crystal, space group, case, functional, result
intermetallic Mg5Zr3Ta, Imm2, -, r²SCAN+rVV10, density of states N(E) averaged over approximately EF ± 0.4 eV 0.651 states/eV per atom
Rh2AgZn3, Cmmm, "neutral Ag-on-Zn antisite (14-fold site), 24-atom cell", DFT-LDA, density of states N(E) averaged over approximately EF ± 0.4 eV 0.265 states/eV per atom
intermetallic Ru2CoNiAl4, P4/mmm, -, r2SCAN meta-GGA, density of states N(E) averaged over approximately EF ± 0.4 eV 0.256 states/eV per atom
In6P2As3Sb, P2/m, "neutral P vacancy, supercell size: 24 atoms", r2SCAN meta-GGA, density of states N(E) averaged over approximately EF ± 0.4 eV 0.321 states/eV per atom
intermetallic ScHfCo4, F-43m, "neutral Hf vacancy, supercell size: 24 atoms", r2SCAN meta-GGA, density of states N(E) averaged over approximately EF ± 0.4 eV 0.876 states/eV per atom; spin polarization near EF -50.14 %; net spin magnetic moment per cell 17.51 Bohr magnetons; maximum spin magnetic moment on a single atom 1.650 Bohr magnetons
intermetallic Ti7VMo4Co4, Immm, short dopant–dopant distance, HSE06 hybrid DFT, density of states N(E) averaged over approximately EF ± 0.4 eV 0.419 states/eV per atom
HfGa3, Fmmm, -, DFT (PBEsol), density of states N(E) averaged over approximately EF ± 0.4 eV 0.282 states/eV per atom
intermetallic Ru2CoNi3Al6, P3m1, -, DFT-LDA, density of states N(E) averaged over approximately EF ± 0.4 eV 0.509 states/eV per atom
Cu4Ca2GeAs3, C222, "Sb dopant on an As site (4-fold site), 1 of 9 replaced", r2SCAN meta-GGA, density of states N(E) averaged over approximately EF ± 0.4 eV 0.264 states/eV per atom
Ag3Cu2Al, P3m1, -, WC, density of states N(E) averaged over approximately EF ± 0.4 eV 0.282 states/eV per atom
zirconium platinum selenide ZrPt2Se6, P-3m1, "vanadium dopant on a Zr site, 1 of 4 replaced", r²SCAN+D3(BJ), density of states N(E) averaged over approximately EF ± 0.4 eV 0.198 states/eV per atom; spin polarization near EF 45.58 %; net spin magnetic moment per cell 1.697 Bohr magnetons; maximum spin magnetic moment on a single atom 1.794 Bohr magnetons
strontium titanium chromium oxide Sr2TiCrO6, Fm-3m, -, r2SCAN meta-GGA, density of states N(E) averaged over approximately EF ± 0.4 eV 0.295 states/eV per atom; spin polarization near EF 99.79 %; maximum spin magnetic moment on a single atom 1.816 Bohr magnetons